At the PET-OMat-S+D3(BJ) (machine-learned potential) level, Cu2GaAsSe4 (I-4) shows an energy of formation of -0.17 eV per atom.

According to TM, Cd2Pb2Sb3P (C2) (remark: doubtful: it includes the strain energy of another functional's geometry) has an energy of formation of 0.21 eV per atom.

At the DFT (PBEsol) level, Pt<sub>5</sub>SnP (P4/mmm, no. 123) shows an energy of formation of -0.42 eV per atom.

At the RPA@PBEsol level, Cr<sub>2</sub>NiGe (P4/mmm, no. 123) (remark: doubtful: it includes the strain energy of another functional's geometry) shows an energy of formation of -0.02 eV per atom.

At the r²SCAN+rVV10 level, HfZrPtTe6 (Cm) shows an energy of formation of -0.76 eV per atom.

According to DFT-LDA, CsGeO<sub>6</sub>Cl (P312, no. 149) has an energy of formation of -0.88 eV per atom.

According to WC, rhombohedral RbLi₂AsCl₆ (R3̄) (remark: doubtful: it includes the strain energy of another functional's geometry) has an energy of formation of -1.46 eV per atom.

According to DFT (r2SCAN), Li<sub>3</sub>CrH<sub>6</sub> (C2/m, no. 12) has an energy of formation of -0.32 eV per atom.

At the r²SCAN-L level, MgLaAgSi<sub>2</sub> (I-4m2, no. 119) shows an energy of formation of -0.46 eV per atom.

According to DFT (r2SCAN), NbCo<sub>4</sub>Al<sub>3</sub> (P4/mmm, no. 123) has an energy of formation of -0.42 eV per atom.

At the RPA@r²SCAN level, AuZn5 (Cmmm) shows an energy of formation of -0.09 eV per atom.

At the DFT (r2SCAN) level, CoMnS<sub>3</sub> (P2<sub>1</sub>/m, no. 11) (remark: doubtful: it includes the strain energy of another functional's geometry) shows an energy of formation of -0.60 eV per atom.

According to MS-B86bl, Ag<sub>2</sub>CdSnSTe<sub>3</sub> (Cc, no. 9) (remark: doubtful: it includes the strain energy of another functional's geometry) has an energy of formation of -0.21 eV per atom.

According to vdW-DF-cx, InGa<sub>3</sub>BSb<sub>5</sub> (R3m, no. 160) (remark: doubtful: it includes the strain energy of another functional's geometry) has an energy of formation of 0.11 eV per atom.

According to PET-OMat-S (machine-learned potential), Ta5Mn3 (P4/mmm) has an energy of formation of -0.21 eV per atom.

According to hybrid DFT (HSE06), SrCoAl<sub>2</sub> (P2<sub>1</sub>/m, no. 11) has an energy of formation of -0.12 eV per atom.